Simulation summary

| compound | space group | system | functional | result |
|---|---|---|---|---|
| WRuO4 | Cmmm | -0.75% biaxial strain in the (100) plane | GGA-PBEsol | longest O bond length in the first coordination shell 2.011 Å; out-of-plane strain ε⊥ for the (100) orientation 0.283 % |
| Ta3NbCo8 | R3m | - | GGA-PBEsol | magnetic moment 0.14 μB/atom |